DFT results

We ran PET-MAD-S 1.6 (machine-learned potential) on CaWSe4 in I41/a (remark: without LO-TO splitting) and found that its highest optical phonon frequency at Γ is 316 cm-1.
When Mg5Zn2O7 in I4/mmm is calculated with DFT-PBEsol (remark: without LO-TO splitting), the highest optical phonon frequency at Γ is 652 cm-1.
We ran optB88-vdW on beta-WB in Cmcm (remark: without LO-TO splitting) and found that its highest optical phonon frequency at Γ is 622 cm-1.
When KMnSe2 in I-4m2 (fixed KMnTe2 cell) is calculated with DFT-PBEsol (remark: without LO-TO splitting), the highest optical phonon frequency at Γ is 199 cm-1.
We ran DFT-r2SCAN on Cu2GeSTeSe in P21 (fixed Cu2SnSTeSe cell) (remark: without LO-TO splitting) and found that its highest optical phonon frequency at Γ is 274 cm-1.
When Ti2AgAl3 in Cmmm (-1.5% (010) biaxial strain) is calculated with DFT-r2SCAN (remark: without LO-TO splitting), the highest optical phonon frequency at Γ is 362 cm-1.
When Ag3Si2 in R-3m (on the lattice of Cu3Si2) is calculated with DFT-r2SCAN (remark: without LO-TO splitting), the highest optical phonon frequency at Γ is 490 cm-1.
When Pb2HgZnS4 in P3m1 is calculated with DFT-r2SCAN (remark: without LO-TO splitting), the highest optical phonon frequency at Γ is 304 cm-1.
We ran PET-OMAD-S (machine-learned potential) on In5As4Sb in R3m (pressurized to 1.5 GPa) (remark: without LO-TO splitting) and found that its highest optical phonon frequency at Γ is 224 cm-1.
We ran DFT-PBEsol on Rh2CuAl in P4/mmm (remark: without LO-TO splitting) and found that its highest optical phonon frequency at Γ is 317 cm-1.
We ran DFT-r2SCAN on ScSnIO6 in P312 (remark: without LO-TO splitting) and found that its highest optical phonon frequency at Γ is 649 cm-1.
We ran MACE-MPA-0 (machine-learned potential) on Ta2GeC in P63/mmc (remark: without LO-TO splitting) and found that its highest optical phonon frequency at Γ is 571 cm-1.
We ran DFT-HSE06 on Zr4W4Al3Ga in Amm2 (remark: without LO-TO splitting) and found that its highest optical phonon frequency at Γ is 371 cm-1.
We ran DFT-HSE06 on Ag2CuAl3 in Pm (remark: without LO-TO splitting) and found that its highest optical phonon frequency at Γ is 349 cm-1.
When BaAu2 in P6/mmm is calculated with DFT-r2SCAN (remark: without LO-TO splitting), the highest optical phonon frequency at Γ is 105 cm-1.
We ran DFT-PBEsol on TaB in Cmcm ([001] axis strained uniaxially by +1.5%) (remark: without LO-TO splitting) and found that its highest optical phonon frequency at Γ is 588 cm-1.
We ran PET-OMat-S+D3(BJ) (machine-learned potential) on TeBr3 in Cm (at 2 GPa) (remark: without LO-TO splitting) and found that its highest optical phonon frequency at Γ is 227 cm-1.
When Ca2Cu2NAs in P-6m2 is calculated with DFT-r2SCAN (remark: without LO-TO splitting), the highest optical phonon frequency at Γ is 304 cm-1.
We ran DFT-HSE06 on MgZn4STe4 in I-4 (remark: without LO-TO splitting) and found that its highest optical phonon frequency at Γ is 275 cm-1.
We ran PET-OMat-S (machine-learned potential) on Ag2InSnSb2 in R3m (remark: without LO-TO splitting) and found that its highest optical phonon frequency at Γ is 117 cm-1.
When Ti2Pt2Ni2InAl in P-4m2 (pressurized to 9 GPa) is calculated with DFT-HSE06 (remark: without LO-TO splitting), the highest optical phonon frequency at Γ is 348 cm-1.
When HfTiSe2Te2 in Pm (+1% (100) biaxial strain) is calculated with rVV10 (remark: without LO-TO splitting), the highest optical phonon frequency at Γ is 245 cm-1.
When CaPtN in P4/mmm is calculated with rev-vdW-DF2 (remark: without LO-TO splitting), the highest optical phonon frequency at Γ is 835 cm-1.
We ran DFT-PBEsol on BaSrBiSbO6 in Cm (remark: without LO-TO splitting) and found that its highest optical phonon frequency at Γ is 651 cm-1.